Formula, System, Functional, Remark, "log10(s_r) at 300 °C, with s_r the reactive sticking coefficient without blocking by the layer"
the reaction H2O* → OH* + H* on Rh(111) precovered with 7.9 O per nm², 1.01 nm² cell, harmonic transition-state theory on r2SCAN+rVV10//rev-vdW-DF2, "the same calculation in rev-vdW-DF2 missed its lab check on clean surfaces' barriers; the barrier may be too high, as the path starts above the reactants' lowest state; the layer rearranges into a higher form than its reference, and a lower one may exist; the search may have missed a lower arrangement of the layer; the slab's lower magnetic state isn't used", -15.7
the reaction RuCp2* → Ru(Cp)* + (Cp)* on Ru(0001) precovered with 10.1 O per nm², 1.59 nm² cell, harmonic transition-state theory on RPBE//rev-vdW-DF2, "DFT didn't follow the whole path; may be too fast, as any rise to the separated fragments isn't counted", -27.8